crystal & space group & method & remark & E$_{mix}$ (ref. Pt$_{3}$Al and Pd$_{3}$Al, both Pm-3m) [meV atom⁻¹] \\
\hline
tetragonal PdPt$_{2}$Al & P4/mmm, No. 123 & r2SCAN+rVV10 & doubtful: it includes the strain energy of another functional's geometry & -4.584 \\
tetragonal Pd$_{2}$PtAl & P4/mmm, No. 123 & WC & doubtful: it includes the strain energy of another functional's geometry & -2.563 \\